Compound; Case; Functional; Remark; ⟨d_NN⟩ around Ce [angstrom]; Shortest bond length around Ce [angstrom]; Maximum nearest-neighbour distance of Ce [angstrom]; Distance of Ce from the ideal lattice position [angstrom]; Total moment μ_tot per dopant [μ_B]; Mean bond distance between the atom to be replaced and its first neighbours in the perfect host crystal [angstrom]
β-Ga2O3 (C2/m) with Ce on 1.67% of the Ga sites (6.3×10²⁰ cm⁻³); periodic array of neutral dopants, site beside 6 O, at the undoped r2SCAN lattice, site symmetry m; r²SCAN; not checked against measurements; 2.293; 2.205; 2.387; 0.25; 0.76; 1.998